At the a collision-limit estimate on r²SCAN-D4//PBE0-D3(BJ) level, the gas-phase reaction SiCl3(SH) → SiCl3 + SH (remark: not checked against measurements) shows a log10 of the upper limit to the high-pressure-limit rate constant (s⁻¹) at 200 °C of -21.4, a log10 of the upper limit to the high-pressure-limit rate constant (s⁻¹) at 300 °C of -14.6 and a log10 of the upper limit to the high-pressure-limit rate constant (s⁻¹) at 400 °C of -9.8.